DFT results

PET-OMat-S (machine-learned potential) run on Zr-Co-Zn compound Zr₂CoZn (No. 123), V_Co (q = 0) center, 32-atom supercell, elemental reference states finished: energy of formation = 1.42 eV
PBEsol run on Sc2Nb2BiAs (Cmcm) finished: formation enthalpy = -0.60 eV/atom
r2SCAN run on Sc₂VC₂ (scandium vanadium carbide) (No. 15), (010) surface plane, 14.5 Å thick film finished: vacuum work function = 2.97 eV
PBEsol run on Sc-Co-Ni compound Sc₅CoNi₄ (No. 123), (110) surface plane, 4.4 Å thick film finished: γ_surf = 1.43 J/m²
PET-OMat-S+D3(BJ) (machine-learned potential) run on Ga₂In₂SSe₃ (No. 6), nanosheet, 1-layer-thick film finished: formation enthalpy = -0.48 eV/atom
optB88-vdW run on Y₃RhSi₃ (yttrium rhodium silicide) (No. 2), Ag_Rh center, 1 out of 4 (remark: doubtful: it includes the strain energy of another functional's geometry) finished: substitution energy = 1.68 eV
PBEsol run on Ti-Ta-Ru-Al compound Ti₂TaRu₆Al₃ (No. 164) finished: elastic tensor component C33 = 379.5 GPa, elastic tensor component C44 = 102.9 GPa, ν (Hill average) = 0.307, polycrystalline P-wave velocity = 6.279 km/s, polycrystalline transverse sound velocity = 3.312 km/s, Debye temperature (elastic) = 458.4 K
r2SCAN run on LiRhS₂ (lithium rhodium sulfide) (No. 164), (101̄0) surface plane, 9.3 Å thick film finished: γ_surf = 0.99 J/m²
MACE-MPA-0 (machine-learned potential) run on Ti4CrAlC2 (P-6m2), (11-20) surface, 7.5 Å film finished: γ_surf = 1.99 J/m²
WC run on SrCa2Au3 (P4/mmm), (101) surface, 10.3 Å film finished: electronic DOS in a window of about ±0.2 eV centered on the Fermi energy = 0.565 states/eV per atom
HISS run on Na₂US₃ (sodium uranium sulfide) (No. 12) finished: magnetization M = 0.33 Bohr magnetons per atom
PBEsol run on Mn-Fe-Ni compound MnFe₂Ni₃ (No. 12) (remark: doubtful) finished: V/N = 10.7 A^3/atom
HSE06 run on InAlSe₃ (indium aluminum selenide), V_Se (q = 0) center (next to 3 Al) in a sheet, simulation box of 45 atoms (remark: doubtful) finished: IP = 6.81 eV
PBEsol+DMFT run on Sc-Ir-Co compound Sc₆IrCo₅ (No. 65) finished: computed E_gap = 0.00 eV
PET-OMAD-S (machine-learned potential) run on Pt7In (Fm-3m), Pb substituting for In, 1 in 4 finished: substitution energy = 1.27 eV
optPBE-vdW run on Ta-Nb-Pd compound Ta₅Nb₄Pd (No. 123) (remark: doubtful: it includes the strain energy of another functional's geometry) finished: formation enthalpy = -0.06 eV/atom